Sb<sub>2</sub>STe<sub>2</sub> [R3m], 2D form, 2 layers | PBE+D3(BJ) | mean distance to the nearest neighbour: 2.899 Å | height between the outermost atoms: 16.84 Å | mean spacing of the layers: 9.696 Å
MnFe [Pm-3m], (110) surface, 5.8 Å film | DFT-LDA (remark: doubtful) | mean distance to the nearest neighbour: 2.310 Å | distance between the film's outermost nuclei: 4.035 Å | shortest distance between two atoms: 2.237 Å
CaCoNiAs2 [I-4m2], (100) surface, 6.0 Å film | DFT (PBEsol) | mean distance to the nearest neighbour: 2.395 Å | distance between the film's outermost nuclei: 4.418 Å | shortest distance between two atoms: 2.210 Å
MgZnO<sub>2</sub> [Cmmm], (100) face, 3.9 Å film | DFT (PBEsol) | mean distance to the nearest neighbour: 1.913 Å | distance between the film's outermost nuclei: 2.709 Å | shortest distance between two atoms: 1.901 Å
MgScGaO4 [R3m], (11-20) surface, 4.9 Å film | DFT (PBEsol) | mean distance to the nearest neighbour: 1.930 Å | distance between the film's outermost nuclei: 3.520 Å | shortest distance between two atoms: 1.856 Å
InVC2 [P63mc], (10-10) surface, 14.8 Å film | DFT (PBEsol) | mean distance to the nearest neighbour: 1.943 Å | distance between the film's outermost nuclei: 13.39 Å | shortest distance between two atoms: 1.800 Å
Ni<sub>2</sub>In<sub>3</sub> [P-3m1], (0001) face, 5.3 Å film | DFT (PBEsol) | mean distance to the nearest neighbour: 2.650 Å | distance between the film's outermost nuclei: 3.695 Å | shortest distance between two atoms: 2.640 Å
SrPdCdGa<sub>2</sub> [P4/nmm], (110) face, 6.6 Å film | DFT (PBEsol) | mean distance to the nearest neighbour: 2.689 Å | distance between the film's outermost nuclei: 4.437 Å | shortest distance between two atoms: 2.464 Å